Computed values

Within SCAN, monoclinic CdZn₅O₆ in Cm (remark: doubtful: it includes the strain energy of another functional's geometry) is found to have a formation energy of -1.54 eV per atom.
Within PET-MAD-S 1.6 (machine-learned potential), trigonal Cd₂Zn₂Se₂TeS in P3m1 is found to have a formation energy of -0.73 eV per atom.
monoclinic Ti₂Ni₂GeSi in P2₁/m (-1% biaxial strain in the (010) plane) was studied in DFT-r2SCAN, where its cell volume per atom equals 13.2 Å³/atom.
Within PET-OMAD-S (machine-learned potential), tetragonal MgZnO₂ in P4/mmm (+2% uniaxial strain along [100]) is found to have a cell volume per atom of 9.7 Å³/atom.